First-principles data

Compound	Symmetry	Case	Theory	Remark	Result
La2Rh3Al	R-3m	neutral La-on-Al antisite, 24-atom cell	r²SCAN	-	DOS near EF (about ±0.4 eV) 0.499 states/eV per atom
GaAu6Mg5	Immm, No. 71	-	r²SCAN	-	DOS near EF (about ±0.4 eV) 0.264 states/eV per atom
CuCo3	P4/mmm, No. 123	neutral Cu vacancy, 32-atom host supercell	PBEsol	-	DOS near EF (about ±0.4 eV) 1.123 states/eV per atom; spin polarization ratio near the Fermi energy -66.11 %; net spin magnetisation per cell 38.91 Bohr magnetons; largest local magnetic moment (spin contribution) 1.706 Bohr magnetons
Al5CoTa	P4/mmm, No. 123	neutral antisite Ta on the Al sublattice (12-fold site), 28-atom host supercell	PBEsol	-	DOS near EF (about ±0.4 eV) 0.459 states/eV per atom
SnAs	I4mm, No. 107	-	WC	-	DOS near EF (about ±0.4 eV) 0.299 states/eV per atom
PtYMg5	Cmcm, No. 63	Ca-for-Mg substitution (10-fold site), substituted fraction x = 1/30	r²SCAN	-	DOS near EF (about ±0.4 eV) 0.459 states/eV per atom
Ge3Sb2SeTe5	P1, No. 1	-	rVV10	doubtful	DOS near EF (about ±0.4 eV) 0.279 states/eV per atom
Al9CoMo2	P1, No. 1	-	r²SCAN	-	DOS near EF (about ±0.4 eV) 0.468 states/eV per atom
TiCoGe	P31m	Ga substituting for Ge (next to 6 Co and 3 Ti), 1 in 9	HSE06	-	DOS near EF (about ±0.4 eV) 0.286 states/eV per atom; spin polarization ratio near the Fermi energy -18.05 %; net spin magnetisation per cell 10.78 Bohr magnetons; largest local magnetic moment (spin contribution) 1.770 Bohr magnetons
GaRh5S8	F222, No. 22	N-for-S substitution (next to 1 Ga and 3 Rh), substituted fraction x = 1/16	HSE06	-	DOS near EF (about ±0.4 eV) 0.272 states/eV per atom
La4CaTe5	I4/mmm, No. 139	-	MS-PBEl	-	DOS near EF (about ±0.4 eV) 0.577 states/eV per atom
La2SiGe	P21/m	-	PBEsol	-	DOS near EF (about ±0.4 eV) 0.809 states/eV per atom; formation energy referenced to the Cmcm phases of LaGe and LaSi 7.796 meV atom⁻¹
hexagonal Pd2Ge	P-62m, No. 189	-	optB88-vdW	-	DOS near EF (about ±0.4 eV) 0.254 states/eV per atom
GaScCa	P4/nmm, No. 129	Ge-for-Ga substitution, substituted fraction x = 1/8	PBEsol	doubtful: the average over energy may be far from the value at the Fermi level itself, and can even change the other way	DOS near EF (about ±0.4 eV) 0.700 states/eV per atom
1T-TiTe2	P-3m1	Sb substituting for Ti, 1 in 9	HSE06+D3(BJ)	-	DOS near EF (about ±0.4 eV) 0.286 states/eV per atom
Mo2W4C3	Cm, No. 8	neutral W vacancy (site 1 of 3), 27-atom host supercell	MS-PBEl	-	DOS near EF (about ±0.4 eV) 0.491 states/eV per atom